Task: estimate the r2SCAN meta-GGA result for an H atom (neighbours Ga at 1.54 Å (which has 3 O); nearest O at 2.62 and 2.85 Å) at an O vacancy holding one H (charge -1; as H on metal; the missing O was bonded to 1 In, 1 Ga and 1 Zn; nearest metals In at 1.7 Å, Zn at 1.8 Å, Ga at 2.3 Å, In at 3.7 Å and In at 4.2 Å) in amorphous InGaZnO4 of low density (4.75 g/cm³) (remark: such values missed their lab check, which had only other elements; a learned potential made the glass; metals trap two of the electrons, and in HSE06 such forms are almost never as stable as charge +1).
Answer: ²H quadrupole coupling constant C_Q 0.078 MHz and quadrupolar asymmetry parameter ηQ 0.06

Task: estimate the r2SCAN meta-GGA result for an H atom (of a hydroxyl; nearest O at 0.968 and 2.78 Å; its O has In at 2.25 Å (which has 6 O), In at 2.37 Å (6 O)) at interstitial H (charge -1; as a hydroxyl; nearest metals In at 2.7 Å, In at 2.7 Å, In at 3.0 Å, In at 3.3 Å and In at 3.5 Å) in amorphous phase of In-Ga-Zn-O with 3:1:1 cation stoichiometry (remark: such values missed their lab check, which had only other elements; a learned potential made the glass; it may ionize in a larger cell; metals trap two of the electrons, and in HSE06 such forms are almost never as stable as charge +1).
Answer: ²H quadrupole coupling constant C_Q 0.301 MHz and quadrupolar asymmetry parameter ηQ 0.08

Q: What does LAK on r²SCAN geometries give for an H atom (neighbours Zn at 1.71 Å (which has 3 O), Zn at 1.76 Å (3 O); nearest O at 2.90 and 2.98 Å) at an O vacancy holding one H (charge -1; as H on metal; the missing O was bonded to 4 Zn; nearest metals Zn at 1.8 Å, Zn at 1.9 Å, Zn at 2.4 Å, Zn at 2.6 Å and Zn at 3.2 Å) in amorphous In-Zn mixed oxide with a molar In-to-Zn ratio of 1:5 (remark: such values missed their lab check, which had only other elements; a learned potential made the glass; it may ionize in a larger cell; metals trap two of the electrons, and in HSE06 such forms are almost never as stable as charge +1)?
A: The ²H quadrupole coupling constant C_Q is 0.050 MHz and the quadrupolar asymmetry parameter ηQ is 0.51.

Q: What does LAK on r²SCAN geometries give for an H atom (neighbours In at 1.80 Å (which has 4 O), In at 2.25 Å (5 O); nearest O at 2.59 and 2.62 Å) at an O vacancy holding two H (charge +2; as one H on metal and a hydroxyl; the missing O was bonded to 4 In; nearest metals In at 2.0 Å, In at 2.3 Å, In at 2.4 Å, In at 3.0 Å and In at 3.7 Å) in In2O3 (amorphous) (remark: such values missed their lab check, which had only other elements; a learned potential made the glass)?
A: The ²H quadrupole coupling constant C_Q is 0.044 MHz and the quadrupolar asymmetry parameter ηQ is 0.29.

Task: estimate the r2SCAN meta-GGA result for an H atom (neighbours Ga at 1.67 Å (which has 4 O), Ga at 1.70 Å (4 O); nearest O at 2.23 and 2.38 Å) at an O vacancy holding one H (charge -1; as H on metal; the missing O was bonded to 2 In and 2 Ga; nearest metals Ga at 2.0 Å, In at 2.1 Å, In at 2.2 Å, Ga at 2.2 Å and In at 3.5 Å) in amorphous phase of In-Ga-Zn-O with 3:2:1 cation stoichiometry (remark: such values missed their lab check, which had only other elements; a learned potential made the glass; metals trap two of the electrons, and in HSE06 such forms are almost never as stable as charge +1).
Answer: ²H quadrupole coupling constant C_Q 0.060 MHz and quadrupolar asymmetry parameter ηQ 0.74

Q: What does HSE06 on r²SCAN geometries give for an H atom (neighbours Ga at 1.59 Å (which has 3 O), Zn at 1.81 Å (3 O), In at 2.39 Å (4 O); nearest O at 2.58 and 2.65 Å) at an O vacancy holding one H (charge -1; as H on metal; the missing O was bonded to 1 In, 1 Ga and 2 Zn; nearest metals In at 1.9 Å, Ga at 1.9 Å, Zn at 2.4 Å, Zn at 2.4 Å and Zn at 3.4 Å) in amorphous In-Ga-Zn oxide (In:Ga:Zn = 2:1:3) (remark: such values missed their lab check, which had only other elements; a learned potential made the glass; it may ionize in a larger cell; metals trap two of the electrons, and in HSE06 such forms are almost never as stable as charge +1)?
A: The ²H quadrupole coupling constant C_Q is 0.078 MHz and the quadrupolar asymmetry parameter ηQ is 0.38.

Task: estimate the LAK on r²SCAN geometries result for an H atom (of a hydroxyl; nearest O at 0.974 and 2.40 Å; its O has In at 2.24 Å (which has 5 O), In at 2.29 Å (6 O), In at 2.34 Å (6 O)) at interstitial H (charge +1; as a hydroxyl; nearest metals In at 2.6 Å, In at 2.7 Å, In at 2.8 Å, Ga at 3.0 Å and In at 3.2 Å) in amorphous phase of In-Ga-Zn-O with 10:1:1 cation stoichiometry (remark: such values missed their lab check, which had only other elements; a learned potential made the glass).
Answer: ²H quadrupole coupling constant C_Q 0.279 MHz and quadrupolar asymmetry parameter ηQ 0.04

Task: estimate the HSE06 on r²SCAN geometries result for an H atom (of a hydroxyl; nearest O at 0.977 and 2.16 Å; its O has In at 2.20 Å (which has 5 O), Zn at 2.27 Å (4 O), In at 2.49 Å (6 O)) at interstitial H (charge +1; as a hydroxyl; nearest metals Zn at 2.6 Å, In at 2.6 Å, In at 2.6 Å, Zn at 3.0 Å and Ga at 3.0 Å) in amorphous phase of In-Ga-Zn-O with 2:1:1 cation stoichiometry (remark: such values missed their lab check, which had only other elements; a learned potential made the glass).
Answer: ²H quadrupole coupling constant C_Q 0.269 MHz and quadrupolar asymmetry parameter ηQ 0.08

Task: estimate the LAK on r²SCAN geometries result for an H atom (neighbours Zn at 1.64 Å (which has 4 O), In at 1.85 Å (5 O), Zn at 2.09 Å (3 O); nearest O at 2.66 and 2.68 Å; H at 2.23 Å) at an O vacancy holding two H (charge 0; as two H on metals; the missing O was bonded to 1 In and 3 Zn; nearest metals Zn at 1.9 Å, Zn at 1.9 Å, In at 2.1 Å, Zn at 2.2 Å and In at 3.6 Å) in amorphous phase of In-Ga-Zn-O with 5:1:6 cation stoichiometry (remark: such values missed their lab check, which had only other elements; a learned potential made the glass).
Answer: ²H quadrupole coupling constant C_Q 0.074 MHz and quadrupolar asymmetry parameter ηQ 0.46

Q: What does LAK on r²SCAN geometries give for an H atom (of a hydroxyl; nearest O at 0.974 and 1.88 Å; its O has In at 2.06 Å (which has 5 O), In at 2.12 Å (6 O)) at interstitial H (charge -1; as a hydroxyl; nearest metals Zn at 2.2 Å, In at 2.4 Å, In at 2.6 Å, Ga at 2.7 Å and Zn at 3.2 Å) in amorphous phase of In-Ga-Zn-O with 4:1:1 cation stoichiometry (remark: such values missed their lab check, which had only other elements; a learned potential made the glass; the structure isn't a minimum in HSE06; metals trap two of the electrons, and in HSE06 such forms are almost never as stable as charge +1; includes a lasting rearrangement of the glass)?
A: The ²H quadrupole coupling constant C_Q is 0.261 MHz and the quadrupolar asymmetry parameter ηQ is 0.09.

Q: What does LAK on r²SCAN geometries give for an H atom (neighbours Zn at 1.67 Å (which has 3 O), Zn at 1.74 Å (4 O); nearest O at 2.59 and 2.69 Å) at interstitial H (charge -1; as H on metal; nearest metals Zn at 1.7 Å, Zn at 1.7 Å, In at 2.8 Å, Ga at 3.0 Å and Zn at 3.4 Å) in amorphous In-Ga-Zn oxide (In:Ga:Zn = 1:1:4) (remark: such values missed their lab check, which had only other elements; a learned potential made the glass; usually not the lowest form at this charge)?
A: The ²H quadrupole coupling constant C_Q is 0.052 MHz and the quadrupolar asymmetry parameter ηQ is 0.40.

Q: What does r2SCAN meta-GGA give for an H atom (of a hydroxyl; nearest O at 0.970 and 2.52 Å; its O has Ga at 1.92 Å (which has 4 O), Zn at 2.08 Å (4 O), Zn at 2.22 Å (5 O)) at interstitial H (charge +1; as a hydroxyl; nearest metals Ga at 2.4 Å, Zn at 2.5 Å, Zn at 2.6 Å, Ga at 2.8 Å and Zn at 3.1 Å) in amorphous Ga-Zn mixed oxide with a molar Ga-to-Zn ratio of 1:2 (remark: such values missed their lab check, which had only other elements; a learned potential made the glass)?
A: The ²H quadrupole coupling constant C_Q is 0.288 MHz and the quadrupolar asymmetry parameter ηQ is 0.02.

Q: What does r2SCAN meta-GGA give for an H atom (neighbours In at 1.88 Å (which has 5 O), In at 1.89 Å (4 O); nearest O at 2.45 and 2.60 Å) at an O vacancy holding one H (charge -1; as H on metal; the missing O was bonded to 3 In and 1 Ga; nearest metals Ga at 1.6 Å, In at 2.2 Å, In at 2.4 Å, In at 2.5 Å and Ga at 3.4 Å) in amorphous phase of In-Ga-Zn-O with 2:1:2 cation stoichiometry (remark: such values missed their lab check, which had only other elements; a learned potential made the glass; the structure isn't a minimum in HSE06; it may ionize in a larger cell; metals trap two of the electrons, and in HSE06 such forms are almost never as stable as charge +1)?
A: The ²H quadrupole coupling constant C_Q is 0.073 MHz and the quadrupolar asymmetry parameter ηQ is 0.12.

Q: What does LAK on r²SCAN geometries give for an H atom (of a hydroxyl; nearest O at 0.976 and 2.01 Å; its O has In at 2.27 Å (which has 5 O), In at 2.39 Å (6 O), In at 2.43 Å (6 O)) at interstitial H (charge +1; as a hydroxyl; nearest metals In at 2.4 Å, In at 2.5 Å, In at 2.6 Å, In at 2.8 Å and In at 3.3 Å) in amorphous In-Zn mixed oxide with a molar In-to-Zn ratio of 5:1 (remark: such values missed their lab check, which had only other elements; a learned potential made the glass)?
A: The ²H quadrupole coupling constant C_Q is 0.263 MHz and the quadrupolar asymmetry parameter ηQ is 0.06.

Task: estimate the HSE06 on r²SCAN geometries result for an H atom (neighbours Ga at 1.61 Å (which has 3 O), In at 1.92 Å (4 O); nearest O at 2.56 and 2.60 Å) at an O vacancy holding one H (charge +1; as H on metal; the missing O was bonded to 1 In, 2 Ga and 1 Zn; nearest metals Ga at 1.8 Å, Ga at 2.1 Å, In at 2.2 Å, Zn at 2.4 Å and Zn at 3.6 Å) in amorphous phase of In-Ga-Zn-O with 1:2:1 cation stoichiometry (remark: such values missed their lab check, which had only other elements; a learned potential made the glass).
Answer: ²H quadrupole coupling constant C_Q 0.080 MHz and quadrupolar asymmetry parameter ηQ 0.30

Task: estimate the r2SCAN meta-GGA result for an H atom (neighbours Ga at 1.58 Å (which has 4 O), Ga at 1.99 Å (4 O); nearest O at 2.18 and 2.37 Å; H at 2.09 Å) at an O vacancy holding two H (charge 0; as two H on metals; the missing O was bonded to 3 Ga; nearest metals Ga at 2.0 Å, Ga at 2.0 Å, Ga at 2.5 Å, Ga at 3.2 Å and Ga at 3.6 Å) in amorphous In-Ga mixed oxide with a molar In-to-Ga ratio of 1:5 (remark: such values missed their lab check, which had only other elements; a learned potential made the glass).
Answer: ²H quadrupole coupling constant C_Q 0.092 MHz and quadrupolar asymmetry parameter ηQ 0.01

Task: estimate the HSE06 on r²SCAN geometries result for an H atom (neighbours In at 1.86 Å (which has 5 O), In at 1.99 Å (5 O); nearest O at 2.59 and 2.77 Å) at interstitial H (charge -1; as H on metal; nearest metals In at 1.9 Å, In at 2.0 Å, Zn at 2.8 Å, In at 2.9 Å and Ga at 3.2 Å) in amorphous phase of In-Ga-Zn-O with 1:4:1 cation stoichiometry (remark: such values missed their lab check, which had only other elements; a learned potential made the glass; usually not the lowest form at this charge).
Answer: ²H quadrupole coupling constant C_Q 0.049 MHz and quadrupolar asymmetry parameter ηQ 0.45

Q: What does HSE06 on r²SCAN geometries give for an H atom (neighbours Ga at 1.58 Å (which has 4 O); nearest O at 2.68 and 2.75 Å) at interstitial H (charge -1; as H on metal; nearest metals Ga at 1.6 Å, In at 2.7 Å, Zn at 2.8 Å, In at 3.1 Å and Ga at 3.5 Å) in amorphous phase of In-Ga-Zn-O with 2:2:1 cation stoichiometry (remark: such values missed their lab check, which had only other elements; a learned potential made the glass; usually not the lowest form at this charge; includes a lasting rearrangement of the glass)?
A: The ²H quadrupole coupling constant C_Q is 0.067 MHz and the quadrupolar asymmetry parameter ηQ is 0.04.

Task: estimate the r2SCAN meta-GGA result for an H atom (of a hydroxyl; nearest O at 0.977 and 2.10 Å; its O has In at 2.17 Å (which has 5 O), In at 2.32 Å (6 O), In at 2.43 Å (5 O)) at an O vacancy holding two H (charge +2; as one H on metal and a hydroxyl; the missing O was bonded to 3 In; nearest metals In at 2.1 Å, In at 2.5 Å, Zn at 2.8 Å, In at 2.9 Å and Zn at 3.4 Å) in amorphous phase of In-Ga-Zn-O with 4:2:3 cation stoichiometry (remark: such values missed their lab check, which had only other elements; a learned potential made the glass).
Answer: ²H quadrupole coupling constant C_Q 0.263 MHz and quadrupolar asymmetry parameter ηQ 0.03

Q: What does HSE06 on r²SCAN geometries give for an H atom (of a hydroxyl; nearest O at 0.986 and 1.91 Å; its O has Ga at 2.07 Å (which has 5 O), In at 2.21 Å (6 O), In at 2.46 Å (5 O)) at interstitial H (charge -1; as a hydroxyl; nearest metals Ga at 2.5 Å, In at 2.7 Å, Ga at 2.8 Å, In at 3.0 Å and Zn at 3.1 Å) in amorphous phase of In-Ga-Zn-O with 1:1:2 cation stoichiometry (remark: such values missed their lab check, which had only other elements; a learned potential made the glass; the structure isn't a minimum in HSE06; metals trap two of the electrons, and in HSE06 such forms are almost never as stable as charge +1; includes a lasting rearrangement of the glass)?
A: The ²H quadrupole coupling constant C_Q is 0.236 MHz and the quadrupolar asymmetry parameter ηQ is 0.04.

Q: What does HSE06 on r²SCAN geometries give for an H atom (of a hydroxyl; nearest O at 0.973 and 2.33 Å; its O has Ga at 1.89 Å (which has 4 O), Ga at 2.00 Å (5 O)) at an O vacancy holding two H (charge +2; as one H on metal and a hydroxyl; the missing O was bonded to 4 Ga; nearest metals Ga at 1.8 Å, Ga at 2.0 Å, Ga at 2.2 Å, Ga at 2.2 Å and Ga at 3.3 Å) in amorphous In-Ga oxide (In:Ga = 1:2) (remark: such values missed their lab check, which had only other elements; a learned potential made the glass)?
A: The ²H quadrupole coupling constant C_Q is 0.275 MHz and the quadrupolar asymmetry parameter ηQ is 0.12.

Task: estimate the r2SCAN meta-GGA result for an H atom (neighbours In at 1.85 Å (which has 4 O), Zn at 1.86 Å (4 O); nearest O at 2.72 and 2.80 Å) at an O vacancy holding two H (charge +2; as one H on metal and a hydroxyl; the missing O was bonded to 2 In and 1 Zn; nearest metals Zn at 1.9 Å, In at 2.0 Å, In at 2.3 Å, In at 3.2 Å and In at 3.4 Å) in amorphous In-Zn mixed oxide with a molar In-to-Zn ratio of 1:1 (remark: such values missed their lab check, which had only other elements; a learned potential made the glass).
Answer: ²H quadrupole coupling constant C_Q 0.049 MHz and quadrupolar asymmetry parameter ηQ 0.49

Task: estimate the HSE06 on r²SCAN geometries result for an H atom (neighbours In at 1.92 Å (which has 4 O), In at 2.02 Å (5 O); nearest O at 2.69 and 2.95 Å) at an O vacancy holding one H (charge +1; as H on metal; the missing O was bonded to 3 In and 1 Ga; nearest metals In at 2.1 Å, In at 2.4 Å, In at 2.5 Å, Ga at 3.2 Å and Ga at 3.4 Å) in amorphous In-Ga oxide (In:Ga = 3:1) (remark: such values missed their lab check, which had only other elements; a learned potential made the glass; includes a lasting rearrangement of the glass; the sign means little, as η is near 1).
Answer: ²H quadrupole coupling constant C_Q -0.032 MHz and quadrupolar asymmetry parameter ηQ 0.89

Q: What does r2SCAN meta-GGA give for an H atom (of a hydroxyl; nearest O at 1.006 and 1.57 Å; its O has Ga at 1.84 Å (which has 4 O), Ga at 1.87 Å (5 O)) at interstitial H (charge +1; as a hydroxyl; nearest metals Ga at 2.3 Å, Ga at 2.4 Å, Ga at 2.4 Å, Ga at 2.8 Å and Ga at 3.0 Å) in Ga2O3 (amorphous) (remark: such values missed their lab check, which had only other elements; a learned potential made the glass)?
A: The ²H quadrupole coupling constant C_Q is 0.177 MHz and the quadrupolar asymmetry parameter ηQ is 0.11.